First-principles data

1. magnesium aluminate (MgAl2O4) [Fd-3m, #227], spinel lattice, stretched along [100], with transverse and shear stresses relaxed: r2SCAN (remark: past the first instability in r2SCAN) transverse strain (along [010], at 17.5% tensile strain) -4.4 %, transverse strain (along [010], at 20% tensile strain) -4.7 %, transverse strain (along [010], at 22.5% tensile strain) -5.0 %, transverse strain (along [010], at 25% tensile strain) -5.2 %, transverse strain (along [010], at 27.5% tensile strain) -5.4 %
2. cobalt (Co) [P6_3/mmc, #194], under uniaxial tension along [10-11], all other stress components relaxed: PBEsol transverse strain (along [-12-10], at 1% tensile strain) -0.3 %, transverse strain (along [-12-10], at 2.5% tensile strain) -0.6 %, transverse strain (along [-12-10], at 5% tensile strain) -1.0 %, transverse strain (along [-12-10], at 6.2% tensile strain) -1.2 %, transverse strain (along [-12-10], at 7.5% tensile strain) -1.1 %, transverse strain (along [-12-10], at 8.1% tensile strain) -0.9 %
3. indium arsenide (InAs) [F-43m, #216], stretched along [111] with all other stress components relaxed to a constant 8 GPa hydrostatic pressure, stress and strain in excess of their hydrostatic values: r2SCAN transverse strain (perpendicular to the load and to [1-10], at 1% tensile strain) -0.3 %, transverse strain (perpendicular to the load and to [1-10], at 2.5% tensile strain) -0.8 %, transverse strain (perpendicular to the load and to [1-10], at 5% tensile strain) -1.5 %, transverse strain (perpendicular to the load and to [1-10], at 7.5% tensile strain) -2.2 %, transverse strain (perpendicular to the load and to [1-10], at 10% tensile strain) -2.8 %, transverse strain (perpendicular to the load and to [1-10], at 12.5% tensile strain) -3.3 %
4. copper (Cu) [Fm-3m, #225], ordered alloy formed by replacing 1 out of every 16 Cu atoms with Si, Cu15Si (neutral, Im-3m), loaded in tension along [110] with the transverse and shear stresses relaxed: r2SCAN transverse strain (perpendicular to the load and to [001], at 1% tensile strain) 0.1 %, transverse strain (perpendicular to the load and to [001], at 2.5% tensile strain) 0.4 %, transverse strain (perpendicular to the load and to [001], at 5% tensile strain) 1.0 %, transverse strain (perpendicular to the load and to [001], at 6.2% tensile strain) 1.3 %, transverse strain (perpendicular to the load and to [001], at 6.9% tensile strain) 1.5 %, transverse strain (perpendicular to the load and to [001], at 7.5% tensile strain) 1.8 %
5. ruthenium (Ru) [P6_3/mmc, #194], ordered alloy formed by replacing 1 out of every 16 Ru atoms with Se, neutral Ru15Se cell of symmetry Pm, in tension along [0001], other stresses relaxed: r2SCAN (remark: run without spin, though a magnetic state lies lower at the highest stress; the cell distorts with no load, and only one orientation of that was followed) transverse strain (along [2-1-10], at 11.2% tensile strain) -2.1 %, transverse strain (along [2-1-10], at 12.5% tensile strain) -2.3 %
6. molybdenum (Mo) [Im-3m, #229], ordered alloy formed by replacing 1 out of every 16 Mo atoms with Ta, charge-neutral Mo15Ta cell with Pm-3m symmetry, uniaxial tensile loading along [100], all other stress components relaxed to zero: r2SCAN transverse strain (perpendicular to the load and to [010], at 1% tensile strain) -0.2 %, transverse strain (perpendicular to the load and to [010], at 2.5% tensile strain) -0.6 %, transverse strain (perpendicular to the load and to [010], at 5% tensile strain) -1.2 %, transverse strain (perpendicular to the load and to [010], at 7.5% tensile strain) -1.8 %, transverse strain (perpendicular to the load and to [010], at 10% tensile strain) -2.4 %, transverse strain (perpendicular to the load and to [010], at 12.5% tensile strain) -3.2 %
7. InP [P63mc], wurtzite structure, in tension along [2-1-10], other stresses relaxed: r2SCAN transverse strain (along [0001], at 15% tensile strain) -3.0 %, transverse strain (along [0001], at 17.5% tensile strain) -3.8 %, transverse strain (along [0001], at 20% tensile strain) -4.5 %, transverse strain (along [0001], at 22.5% tensile strain) -5.2 %, transverse strain (along [0001], at 25% tensile strain) -6.1 %, transverse strain (along [0001], at 27.5% tensile strain) -7.0 %
8. niobium nitride (NbN) [Fm-3m, #225], [110] compression with full transverse and shear relaxation: r2SCAN (remark: in r2SCAN the structure is unstable, or nearly so, even before it's strained) transverse strain (perpendicular to the load and to [001], at 0.8% compressive strain) 0.6 %, transverse strain (perpendicular to the load and to [001], at 2% compressive strain) 1.4 %, transverse strain (perpendicular to the load and to [001], at 4% compressive strain) 2.9 %, transverse strain (perpendicular to the load and to [001], at 5% compressive strain) 3.8 %, transverse strain (perpendicular to the load and to [001], at 6% compressive strain) 4.9 %, transverse strain (perpendicular to the load and to [001], at 6.5% compressive strain) 5.5 %